First-principles data

When a C atom (in C6H18N3Ti; bonded to 3 H and N; one of 6 alike) of the adsorbed product of the step O-H* + Ti(NMe2)4 → O-Ti(NMe2)3* + HNMe2 on Ge(100)-(2×1), with one OH and one H on each dimer, and every OH on the same side of the row (coverage 0.78 per nm²) is calculated with r2SCAN+rVV10 (remark: the product may have lower forms), the bond length C-H is 1.10 Å, the bond length C-N is 1.45 Å and the height above the adsorbate-free surface's top heavy atom is 1.1 Å.